The (110) surface of thortveitite (scandium pyrosilicate) (15.2 Å film) was studied in DFT-PBE, where its computed band gap equals 4.04 eV.
A free-standing 2D crystal of MoSeTe in P6_3mc (3 layers) was studied in rev-vdW-DF2, where its mean distance to the nearest neighbour equals 2.610 Å, its height between the outermost atoms equals 17.03 Å and its mean spacing of the layers equals 6.770 Å.
Within DFT-PBEsol, a (100)-oriented ordered InSe0.5S0.5 surface in Pmn2_1 (6.1 Å film) is found to have an electron affinity of 4.75 eV.
Neutral Va_O in ordered Mg0.5Zn0.5O in R-3m (28-atom cell) was studied in DFT-PBE, where its mean outward shift of the defect site's first shell of neighbours equals -0.072 Å and its largest shift of a host atom equals 0.253 Å.
Within DFT (LDA), AlGaInO6Sc in Cm is found to have a hole mass (harmonic mean over directions) of 4.324 m_e.
Within PBE+D3(BJ), InGaSSe in P3m1 is found to have a lattice constant a of 3.814 Å and a lattice constant c of 16.18 Å.
Within rev-vdW-DF2, a free-standing 2D crystal of S5SeW3 (remark: doubtful) is found to have an electron affinity of 4.08 eV.
Within DFT-PBE, the (110) surface of WCrN2 in I4mm (3.9 Å film) (remark: doubtful) is found to have a work function of 3.81 eV.
Within DFT-r2SCAN, Ga_Cd in ordered Zn0.5Cd0.5Ge0.5Si0.5O3 in R3 (1 in 4) is found to have a computed widest gap near the Fermi level of 2.821 eV and a computed gap between filled and empty levels of 0.000 eV.
Within DFT-PBE, Nb_Hf in scheelite hafnium germanate (1 in 4) is found to have a substitution energy of 3.52 eV.
Within r2SCAN+rVV10, the (11-20) surface of Al2CO (aluminium monoxycarbide) in P-6m2 (6.9 Å film) is found to have an ionization potential of 5.45 eV.
Within DFT-r2SCAN, a (100)-oriented CuNaSe surface in P4/nmm (6.0 Å film) is found to have an ionization potential of 3.59 eV.
Within DFT-PBEsol, a (001)-oriented CN2Zr3 surface in Immm (14.6 Å film) is found to have a density of states within about 0.2 eV of the Fermi level of 0.333 states/eV per atom.
Experiment gives Cu (fcc, Fm-3m) a mean surface energy of 1.7 J/m². a (001)-oriented fcc copper surface (8.9 Å film) was studied in EAM (force field), where its surface energy equals 1.31 J/m².
Cl6Li2Re in R-3 was studied in MACE-MPA-0+D3(BJ) (machine-learned potential) (remark: without LO-TO splitting), where its highest zone-center phonon frequency equals 323 cm⁻¹.
Within DFT-PBEsol, ordered Al0.625In0.375P0.5As0.25Sb0.25 in Cm is found to have a formation energy of -0.27 eV per atom.
GeO6Si2 in C222 was studied in HSEsol, where its computed band gap equals 6.50 eV.
The (100) surface of Hf3Ge2 in P4/mbm (10.7 Å film) was studied in PET-MAD-S 1.6 (machine-learned potential), where its surface energy equals 2.30 J/m².
Experiment gives TiO2 (rutile, P42/mnm) an electron affinity of 4 eV (single crystal, vacuum-reduced n-type, derived using Au work function 4.9 eV, Au Schottky barrier height). The (101) surface of rutile (titanium(IV) oxide) (5.0 Å film) was studied in DFT (LDA), where its electron affinity equals 4.87 eV.
Within DFT-HSE06, ordered Ge0.375Si0.625 in Pm is found to have a computed band gap of 1.16 eV.
a (010)-oriented O4TaTi surface in Cmmm (13.6 Å film) was studied in vdW-DF-C09, where its work function equals 4.42 eV.
HfN2W in P-6m2 was studied in DFT-PBEsol, where its density of states within about 0.4 eV of the Fermi level equals 0.322 states/eV per atom.
A free-standing 2D crystal of GaIn2S3 was studied in DFT-PBE, where its ionization potential equals 6.29 eV.
Within DFT-r2SCAN, Zr_Hf in C2HfNb in P4/mmm (1 in 8) is found to have a substitution energy of 0.28 eV.
As measured, Bi (phase not stated) has a band gap of 0.8 eV (monolayer, planar honeycomb bonded to SiC(0001), topologically nontrivial gap). Within revPBE, simple cubic elemental bismuth is found to have a computed band gap of 0.00 eV.
The (110) surface of chalcopyrite CuAlSe2 in I-42d (10.0 Å film) was studied in r2SCAN0, where its electron affinity equals 3.65 eV.
When Fe0.5Ni0.5 (alloy, Fm-3m) is measured, the ordered moment is 2.6 μB (for Fe, neutron diffraction and magnetometry). NiFe in R-3m was studied in DFT-PBEsol, where its density of states within about 0.2 eV of the Fermi level equals 0.908 states/eV per atom, its mean Fermi velocity equals 3.495 10⁵ m/s, its spin polarisation near the Fermi level equals -46.20 % and its largest spin moment on one atom equals 2.399 μB.
ordered AlP0.4As0.6 in I-4m2 was studied in DFT-PBEsol, where its formation energy equals -0.48 eV per atom.
When Na3Sb (P63/mmc) is measured, the formation enthalpy is -219.5 kJ/mol (298 K). Within PET-OMAD-S (machine-learned potential), hexagonal trisodium antimonide is found to have a formation energy of -0.43 eV per atom.
Within DFT-PBEsol, a sheet of Bi4Sb2Se6Te3 (remark: doubtful: it includes the strain energy of another functional's geometry) is found to have an energy of mixing from Bi2Se2Te and Sb2Se2Te as such sheets of -1.515 meV/atom.
Within DFT-HSE06, W3S4Se2 in Cm is found to have a computed band gap of 1.35 eV.
a (100)-oriented GeSc2Te4 surface in I-4m2 (5.8 Å film) was studied in DFT-PBEsol, where its ionization potential equals 4.94 eV.